Ni₂TaAl₃ (Cmmm, No. 65)
functional: DFT (PBEsol)
average DOS within approximately ±0.2 eV of the Fermi level: 0.541 states/eV per atom
Voigt–Reuss–Hill shear modulus: 79.69 GPa
polycrystalline Young's modulus (Hill): 205.6 GPa
polycrystalline Poisson's ratio ν (Hill average): 0.290
polycrystalline longitudinal elastic wave velocity vl: 5.888 km/s
polycrystalline transverse sound velocity: 3.202 km/s

SrMg₂P₂ (P-3m1, No. 164)
functional: DFT (PBEsol)
enthalpy of formation: -0.98 eV per atom

CdZn3Se2Te2 (Cm)
functional: Stillinger-Weber (force field)
Voigt–Reuss–Hill shear modulus: 28.54 GPa
polycrystalline Young's modulus (Hill): 74.50 GPa
polycrystalline Poisson's ratio ν (Hill average): 0.305
polycrystalline longitudinal elastic wave velocity vl: 4.264 km/s
polycrystalline transverse sound velocity: 2.259 km/s
ΘD (elastic): 251.2 K

RbK₂NaBr₄ (P2/m, No. 10)
functional: hybrid DFT (HSE06)
theoretical energy band gap: 5.27 eV